First-principles data

According to r²SCAN, Ca2IrPdAl4 (Amm2) has a G-modulus of 40.9 GPa, a Young's modulus of 100 GPa, a Poisson coefficient of 0.23, a density ρ of 5.04 g cm⁻³, a modulus of hydrostatic compression of 56.7 GPa and a universal anisotropy of 0.74.